Computed values

Q: What does r2SCAN give for amorphous NiTaB alloy (atomic ratio Ni:Ta:B = 50:15:35) (remark: a learned potential made the glass; this method failed its lab check)?
A: The thermal conductivity (electron + phonon) at 600 K is 8.79 W m-1 K-1.

Q: What does r2SCAN give for amorphous NiWZr alloy (atomic ratio Ni:W:Zr = 67:17:16) (remark: a learned potential made the glass; some cells are partly ordered; this method failed its lab check)?
A: The thermal conductivity (electron + phonon) at 100 K is 2.09 W m-1 K-1, the thermal conductivity (electron + phonon) at 150 K is 2.98 W m-1 K-1, the thermal conductivity (electron + phonon) at 200 K is 3.82 W m-1 K-1, the thermal conductivity (electron + phonon) at 250 K is 4.63 W m-1 K-1, the thermal conductivity (electron + phonon) at 400 K is 7.03 W m-1 K-1 and the thermal conductivity (electron + phonon) at 500 K is 8.62 W m-1 K-1.

Q: What does r2SCAN give for amorphous ZrWAl alloy (atomic ratio Zr:W:Al = 67:28:5) (remark: a learned potential made the glass; some cells are partly ordered; this method failed its lab check)?
A: The thermal conductivity (electron + phonon) at 600 K is 10.8 W m-1 K-1.

Task: estimate the r2SCAN result for amorphous WAlZrB alloy (atomic ratio W:Al:Zr:B = 68:14:6:12) (remark: a learned potential made the glass; this method failed its lab check).
Answer: thermal conductivity (electron + phonon) at 100 K 1.82 W m-1 K-1, thermal conductivity (electron + phonon) at 150 K 2.55 W m-1 K-1, thermal conductivity (electron + phonon) at 200 K 3.25 W m-1 K-1, thermal conductivity (electron + phonon) at 250 K 3.96 W m-1 K-1, thermal conductivity (electron + phonon) at 400 K 6.15 W m-1 K-1 and thermal conductivity (electron + phonon) at 500 K 7.64 W m-1 K-1

Q: What does r2SCAN give for amorphous Ta65Ir21Si14 (remark: a learned potential made the glass; this method failed its lab check)?
A: The thermal conductivity (electron + phonon) at 100 K is 1.74 W m-1 K-1, the thermal conductivity (electron + phonon) at 150 K is 2.43 W m-1 K-1, the thermal conductivity (electron + phonon) at 200 K is 3.09 W m-1 K-1, the thermal conductivity (electron + phonon) at 250 K is 3.75 W m-1 K-1, the thermal conductivity (electron + phonon) at 400 K is 5.75 W m-1 K-1 and the thermal conductivity (electron + phonon) at 500 K is 7.11 W m-1 K-1.

Q: What does r2SCAN give for amorphous NiY alloy (remark: a learned potential made the glass; this method failed its lab check)?
A: The thermal conductivity (electron + phonon) at 600 K is 8.30 W m-1 K-1.

Q: What does r2SCAN give for amorphous ZrCuAlNi alloy (atomic ratio Zr:Cu:Al:Ni = 55:30:10:5) (remark: a learned potential made the glass; this method failed its lab check)?
A: The thermal conductivity (electron + phonon) at 600 K is 9.27 W m-1 K-1.

Task: estimate the r2SCAN result for amorphous W76P24 (remark: a learned potential made the glass; this method failed its lab check).
Answer: thermal conductivity (electron + phonon) at 100 K 1.81 W m-1 K-1, thermal conductivity (electron + phonon) at 150 K 2.56 W m-1 K-1, thermal conductivity (electron + phonon) at 200 K 3.28 W m-1 K-1, thermal conductivity (electron + phonon) at 250 K 3.99 W m-1 K-1, thermal conductivity (electron + phonon) at 400 K 6.17 W m-1 K-1 and thermal conductivity (electron + phonon) at 500 K 7.67 W m-1 K-1

Q: What does r2SCAN give for a-ZrN (atomic ratio Zr:N = 62:38) (remark: a learned potential made the glass; some cells are partly ordered; this method failed its lab check)?
A: The thermal conductivity (electron + phonon) at 100 K is 1.32 W m-1 K-1, the thermal conductivity (electron + phonon) at 150 K is 1.85 W m-1 K-1, the thermal conductivity (electron + phonon) at 200 K is 2.34 W m-1 K-1, the thermal conductivity (electron + phonon) at 250 K is 2.80 W m-1 K-1, the thermal conductivity (electron + phonon) at 400 K is 4.17 W m-1 K-1 and the thermal conductivity (electron + phonon) at 500 K is 5.09 W m-1 K-1.

Q: What does r2SCAN give for amorphous CuCaB alloy (atomic ratio Cu:Ca:B = 56:32:12) (remark: a learned potential made the glass; this method failed its lab check)?
A: The thermal conductivity (electron + phonon) at 100 K is 1.93 W m-1 K-1, the thermal conductivity (electron + phonon) at 150 K is 2.75 W m-1 K-1, the thermal conductivity (electron + phonon) at 200 K is 3.55 W m-1 K-1, the thermal conductivity (electron + phonon) at 250 K is 4.35 W m-1 K-1, the thermal conductivity (electron + phonon) at 400 K is 6.75 W m-1 K-1 and the thermal conductivity (electron + phonon) at 500 K is 8.34 W m-1 K-1.

Q: What does r2SCAN give for amorphous ZrBeTiCuNi alloy (atomic ratio Zr:Be:Ti:Cu:Ni = 41:23:14:12:10) (remark: a learned potential made the glass; this method failed its lab check)?
A: The thermal conductivity (electron + phonon) at 600 K is 8.94 W m-1 K-1.

Q: What does r2SCAN give for amorphous Cu3Y alloy (remark: a learned potential made the glass; this method failed its lab check)?
A: The thermal conductivity (electron + phonon) at 600 K is 13.1 W m-1 K-1.